rVV10 run on CdPbSSe [P6₃mc, #186], 1 GPa finished: average volume per atom = 28.7 Å³ per atom
PET-OMAD-S (machine-learned potential) run on BCHfZr [P4/mmm, #123] finished: average volume per atom = 13.2 Å³ per atom